WC run on AsPtY (space group P63/mmc) finished: electronic density of states near the Fermi level (within about 0.4 eV) = 0.267 states/eV per atom
AM05 run on CuPSr (space group P-6m2), neutral antisite Cu on the P sublattice, 24-atom host supercell finished: electronic density of states near the Fermi level (within about 0.4 eV) = 0.351 states/eV per atom